WMoN4 in Pmmn by r2SCAN → cell volume per atom 9.5 Å³/atom
InCuBi2O6 in Pbca, #61 by r2SCAN+rVV10 → cell volume per atom 13.5 Å³/atom
MgIn3 in Cmce by r2SCAN → cell volume per atom 25.1 Å³/atom
PdFe2Mn in P63/mmc, #194 by r2SCAN → cell volume per atom 13.7 Å³/atom
Sr4O6S2 in P1, #1 by r2SCAN → cell volume per atom 17.7 Å³/atom
Zn4CO in P21, #4 by r2SCAN → cell volume per atom 13.7 Å³/atom
RuScN in P4/mmm, #123 by r2SCAN → cell volume per atom 12.3 Å³/atom
Ir2Si3 in P63/mmc, #194 by r2SCAN → cell volume per atom 15.2 Å³/atom
WTaCaC in P63mc, #186 by r2SCAN → cell volume per atom 17.1 Å³/atom
Sc2PtO4 in Cmce, #64, no spin by r2SCAN → cell volume per atom 12.4 Å³/atom
Os2Na3Sb5 in Pc, #7 by r2SCAN → cell volume per atom 23.4 Å³/atom
RuNaO3 in R-3, #148 by r2SCAN → cell volume per atom 12.3 Å³/atom
MoNiP2 in P-3m1 by r2SCAN+rVV10 → cell volume per atom 13.3 Å³/atom
RaRhCuH6 in P21/c by r2SCAN → cell volume per atom 11.1 Å³/atom
Al2RhFe in Pmmn, #59 by r2SCAN → cell volume per atom 13.2 Å³/atom
Sc2Te2Se in C2/c, #15 by r2SCAN+rVV10 → cell volume per atom 28.0 Å³/atom